{"formula": "product complex of the vapor-phase ligand redistribution TaHI4 + SiH4 → TaH2I3 + SiH3I", "case": "singlet state", "xc": "PW6B95-D3(BJ)//ωB97X-D3(BJ)", "remark": "not checked against measurements", "enthalpy at 298 K with respect to the infinitely separated reactants [kJ mol⁻¹]": 35.4}
{"formula": "intermediate species formed as RuCl2(CO)3 and N2H4 undergo gas-phase protonolysis to Ru(NH2NH)Cl(CO)3 and HCl", "case": "singlet state, with the old H-N and the new Ru-N as its only reacting bonds", "xc": "PBE0-D3(BJ)//ωB97X-D3(BJ)", "remark": "not checked against measurements", "enthalpy at 298 K with respect to the infinitely separated reactants [kJ mol⁻¹]": -109.6}